DFT results

## Li2Al2TiSi3O12 (001) (P21, #4)
r²SCAN results
H2O adsorption energy with the functional used in this calculation: -0.47 eV

## La2CoHfO6 (011) (P21/c, #14)
r²SCAN results
H2O adsorption energy with the functional used in this calculation: -0.91 eV

## HfTiO4 (001) (C2/m, #12)
r²SCAN results
H2O adsorption energy with the functional used in this calculation: -0.85 eV
NH3 adsorption energy with the functional used in this calculation: -1.06 eV
H2O adsorption energy minus NH3 adsorption energy with the DFT functional chosen for this attempt: 0.21 eV